dhcp lanthanum was studied in PBE+D3, where its La spin magnetic moment ms equals 0.00 μB.
La5Ge3 (space group P6_3/mcm, hexagonal) was studied in RPBE, where its La spin magnetic moment ms equals 0.00 μB.